First-principles data

Task: estimate the GGA-PBEsol result for intermetallic Ca3Cu2 (space group Immm).
Answer: lowest q = 0 optical phonon frequency ν_opt (minus sign if imaginary) 72.58 cm-1

Task: estimate the GGA-PBEsol result for Co2AlSi2 (cobalt aluminum silicide) (space group P-3m1) ((0001) plane strained biaxially by +3%, remaining dimensions unchanged).
Answer: lowest q = 0 optical phonon frequency ν_opt (minus sign if imaginary) 187.5 cm-1

Q: What does HSE give for RbNaI2O6 (space group Pm)?
A: The lowest q = 0 optical phonon frequency ν_opt (minus sign if imaginary) is -40.00 cm-1.

Task: estimate the SOGGA11 result for MgAgAs-type PtTiGe (+2% [001] uniaxial strain).
Answer: lowest q = 0 optical phonon frequency ν_opt (minus sign if imaginary) 190.4 cm-1

Q: What does PET-OMat-S (machine-learned potential) give for Hf4C2SbP (space group P-6m2)?
A: The lowest q = 0 optical phonon frequency ν_opt (minus sign if imaginary) is 67.48 cm-1.

Q: What does GGA-PBEsol give for intermetallic MgLa2 (space group Cmcm) (+1% biaxial strain parallel to (001))?
A: The lowest q = 0 optical phonon frequency ν_opt (minus sign if imaginary) is 26.10 cm-1.

Q: What does HSE give for Al3InAs2Sb2 (space group R3m)?
A: The lowest q = 0 optical phonon frequency ν_opt (minus sign if imaginary) is 43.11 cm-1.

Q: What does GGA-PBEsol give for Nb4SiC2P (space group P-6m2)?
A: The lowest q = 0 optical phonon frequency ν_opt (minus sign if imaginary) is 123.3 cm-1, the phonon-limited basal-plane resistivity at 300 K is 22.81 uOhm cm, the ρph(300 K) along c is 20.60 uOhm cm, the e-ph coupling constant is 0.427 and the electronic MFP λe (T = 300 K) is 7.249 nm.